Calculated properties

SbAsN$_{6}$ (space group R3, no. 146), +0.5% uniaxial strain along [11-20]
functional: PBEsol+D3(BJ)
calculated smallest direct gap: 0.869 eV

SrGeNb2O8 (space group C2/m)
functional: GGA-PBEsol
mean atomic volume: 15.0 A^3/atom

AlInSbBi (space group Pmm2, no. 25)
functional: HSE
calculated smallest direct gap: 0.156 eV

InAl$_{3}$Se$_{8}$ (space group Cm, no. 8)
functional: rVV10
remark: doubtful
electron band mass: 0.73 m_e

Be2CdZn2S5 (space group R3m)
functional: r²SCAN
mean atomic volume: 18.5 A^3/atom

Cu$_{5}$W (space group P-62m, no. 189)
functional: PET-OMAD-S (machine-learned potential)
Hill shear modulus: 66.12 GPa
E$_{Hill}$: 176.7 GPa
elastic stiffness coefficient c$_{11}$: 292.1 GPa
elastic stiffness coefficient c$_{12}$: 160.8 GPa
elastic stiffness coefficient c$_{13}$: 103.6 GPa
elastic stiffness coefficient c$_{33}$: 302.1 GPa

ZnHgSTe (space group I2$_{1}$2$_{1}$2$_{1}$, no. 24)
functional: WC
remark: doubtful: it includes the strain energy of another functional's geometry
formation energy: -0.36 eV atom⁻¹

GaGe3C3N (space group Pm)
functional: r²SCAN
calculated density: 5.946 g cm⁻³
average distance from each atom to its closest neighbor: 1.955 Å
cell parameter a: 5.275 Å
lattice constant b: 3.213 Å
c-axis lattice parameter: 5.564 Å
angle between the a and c axes of the conventional cell: 90.08 deg